DFT results

[PBEsol on HSE06 geometries] AlN, Si dopant on an Al site neighboring a Zr dopant on an Al site, charge +1, spin 1/2, about C1 symmetry, nucleus: Al with 4 N at 1.87 to 1.92 Å, 2.99 Å from the atom with the most spin (remark: the isotropic part lacks core polarization): isotropic ²⁷Al hyperfine coupling a = 30.8 MHz, axial ²⁷Al hyperfine coupling b (A∥ = a + 2b) = -0.34 MHz